mullite-type Bi2Al4O9, under biaxial strain of -1% in the (001) plane by PBEsol → directionally averaged hole effective mass (harmonic mean) 1.880 m0, ΔE vs. the undeformed cell 2.089 meV atom⁻¹, average in-plane stress (tensile positive) -2.482 GPa